r2SCAN+rVV10 predicts that a Cuᵢ center in Hg₂CdSe₃ (space group Cc, No. 9) has an effective volume of one added copper atom of 23.9 Å^3 and a ΔM_tot of the cell on adding one Cu atom of 0.00 Bohr magnetons.
r2SCAN meta-GGA predicts that Lu₂OsIr₃ (space group P6₃/mmc, No. 194) has a V/N of 17.3 Å3/atom.
r2SCAN meta-GGA gives the (111) surface of DyNiGe2 (space group Cmcm) (no spin) a vacuum work function of 4.24 eV.
r2SCAN meta-GGA predicts that Ti5N2 (space group C2/c) has a *CO adsorption energy ΔE from r2SCAN of -4.257 eV.